Calculated properties

| Compound | Symmetry | System | Theory | Remark | Result |
|---|---|---|---|---|---|
| ScTaGeO | P-6m2 | - | DFT-PBEsol | - | D(E) averaged from about 0.2 eV below to about 0.2 eV above EF 0.754 states/eV per atom |
| MoRu | P-6m2 | - | rev-vdW-DF2 | - | D(E) averaged from about 0.2 eV below to about 0.2 eV above EF 0.894 states/eV per atom; average vF 5.181 10⁵ m/s |
| SnPt2Te6 | P-3m1 | -2.4% uniaxial deformation along [0001], cell otherwise fixed | optB88-vdW | - | D(E) averaged from about 0.2 eV below to about 0.2 eV above EF 0.477 states/eV per atom; E_strain 2.523 meV/atom; axial stress under uniaxial loading (tensile positive) -1.253 GPa |
| CoNiO2 | R-3m | under uniaxial strain of +1.5% in the [0001] direction | DFT-PBEsol | - | D(E) averaged from about 0.2 eV below to about 0.2 eV above EF 0.561 states/eV per atom; average vF 1.551 10⁵ m/s; spin polarisation near the Fermi level -98.60 %; largest atomic spin magnetic moment 2.299 μ_B; E_strain 0.804 meV/atom; axial stress under uniaxial loading (tensile positive) 2.411 GPa |
| Cr3Fe3Ni2C2 | P-4m2 | +0.8% uniaxial strain along [110] | DFT-PBEsol | doubtful | D(E) averaged from about 0.2 eV below to about 0.2 eV above EF 1.069 states/eV per atom; spin polarisation near the Fermi level -20.32 %; largest atomic spin magnetic moment 1.677 μ_B; E_strain 0.499 meV/atom; axial stress under uniaxial loading (tensile positive) 2.175 GPa |
| Mn2NiCuSb2 | R3m | - | SCAN | - | D(E) averaged from about 0.2 eV below to about 0.2 eV above EF 0.189 states/eV per atom; spin polarisation near the Fermi level 77.89 %; largest atomic spin magnetic moment 4.174 μ_B |
| CoPdGeSi | Pmn21 | at the lattice parameters of CoNiGeSi | DFT-PBEsol | - | D(E) averaged from about 0.2 eV below to about 0.2 eV above EF 0.270 states/eV per atom |
| TaNb2WRu2 | P4mm | +0.75% biaxial strain in the (110) plane | DFT-r2SCAN | - | D(E) averaged from about 0.2 eV below to about 0.2 eV above EF 0.825 states/eV per atom; E_strain 1.887 meV/atom; mean biaxial stress (tension positive) 2.671 GPa |